When Ga<sub>2</sub>InN<sub>6</sub>Sc<sub>3</sub> (C2/m) is calculated with MACE-MPA-0 (machine-learned potential) (remark: doubtful: the cell and its end members may not have kept one structure), the energy of mixing from ScInN2 and ScGaN2 in the P4/mmm structure is 0.775 meV/atom.
We ran MACE-MPA-0 (machine-learned potential) on GaIn<sub>2</sub>N<sub>6</sub>Sc<sub>3</sub> (C2/m) (remark: doubtful: the cell and its end members may not have kept one structure) and found that its energy of mixing from ScInN2 and ScGaN2 in the P4/mmm structure is 2.459 meV/atom.